{"compound": "C13H8N2O5", "space_group": "P-1", "method": "r²SCAN+rVV10 shifted to the HSE06 gap", "long-wavelength refractive index": 1.85, "optical permittivity ε_opt": 3.43, "589 nm refractive index": 1.92, "long-wavelength Δn": 0.441, "birefringence at 589 nm": 0.499, "Abbe's number": 16}